First-principles data

We ran DD-PBE0 on fluorine substituting for oxygen in amorphous gallium zinc oxide with Ga:Zn = 1:2 (fourfold oxygen site, Zn–O bonds of 1.95, 1.97, 2.00 and 2.02 Å before substitution, ε_F at the CBM, ½F₂ and ½O₂ as references) (remark: a learned potential made the glass; not checked against measurements; one site in one model) and found that its formation energy (charge +1) is -0.19 eV.

When an N atom (in C4H13N2Si; bonded to 2 C and Si) of reacted SiH(NMe2)3 (split into C4H13N2Si (on Si) and C2H6N (on Si)) on bare Si(100), with buckled dimers (p(2×2)) (coverage 0.85 per nm²) is calculated with r2SCAN+rVV10 (remark: other products may be lower), the bond length N-C is 1.45 Å, the bond length N-Si is 1.70 Å and the height above the adsorbate-free surface's top heavy atom is 2.8 Å.

We ran ωB97X-D3(BJ) on gaseous AsH2(NH2)⁺ (doublet, cation of: aminoarsine) and found that its zero-point energy is 1.141 eV, its lowest harmonic wavenumber is 408 cm-1 and its highest harmonic wavenumber is 3639 cm-1.

When an O atom (bonded to 1 In and 2 Ga; to 2 In and 1 Ga without the defect; 3.94 Å from the defect) at an O vacancy (charge +2; the missing O was bonded to 1 In, 1 Ga and 2 Zn; nearest metals Zn at 2.3 Å, Zn at 2.3 Å, Ga at 2.9 Å, Ga at 3.2 Å and In at 3.7 Å) in amorphous multicomponent oxide with In, Ga and Zn cations in a mole ratio of 4:2:3 is calculated with HSE06 on r2SCAN geometries (remark: such values missed their lab check; a learned potential made the glass; includes a lasting rearrangement of the glass), the quadrupole coupling C_Q of ¹⁷O is 4.53 MHz.

When the reaction of CH₃C(O)OOH with SiH₂(OH)(SiH₃) in water to give CH₃COOH and SiH₂(OH)(OSiH₃) (in pure water, 1 M undissociated molecules, continuum solvation only) is calculated with LC-ωPBE-D3(BJ)/SMD//B3LYP-D4 (remark: checked against only a few measurements), the Gibbs energy of reaction at 25 °C is -529.2 kJ/mol.

When V_La in Al₂La (Fd-3m, no. 227) is calculated with r2SCAN + dilute-defect thermodynamics with r2SCAN vibrations (remark: this method missed its lab check on diffusion in compounds), the log10 of the equilibrium concentration per lattice site at 400 °C (stoichiometric crystal) is -10.7, the log10 of the equilibrium concentration per lattice site at 400 °C (0.2 at.% excess Al) is -4.6 and the log10 of the equilibrium concentration per lattice site at 400 °C (0.2 at.% excess La) is -19.0.

We ran LAK ΔSCF on r2SCAN geometries on an O atom (neighbours Ga at 1.84 Å (which has 4 O), Ga at 1.91 Å (3 O), In at 2.16 Å (6 O); 3.09 Å from the defect) at an O vacancy (charge 0; the missing O was bonded to 2 In, 1 Ga and 1 Zn; nearest metals Ga at 1.7 Å, Zn at 1.7 Å, In at 2.5 Å, In at 3.0 Å and Ga at 3.5 Å) in amorphous multicomponent oxide with In, Ga and Zn cations in a mole ratio of 5:1:3 (remark: not checked against measurements; a learned potential made the glass) and found that its core-level O 1s binding-energy shift (relative to its element's mean in the defect-free film) is -0.22 eV.

We ran rev-vdW-DF2//r2SCAN+rVV10 on the reaction PH2(tBu) → C4H10P* + H* (by P-H scission, with the H going to the surface's N, opening one of the surface's Si-N bonds; PH2(tBu) = (tert-butyl)phosphine) on amorphous Si₃N₄ film surface with NH₂ and NH site densities of 4.3 and 4.3 nm⁻², respectively (1.16 nm² supercell) (remark: not checked against measurements; its edge-sharing tetrahedra may be unusually reactive; one patch of a glass that a learned potential made; the slab has a lower form) and found that its reaction energy (from the separated reactants to the adsorbed products) is 0.30 eV.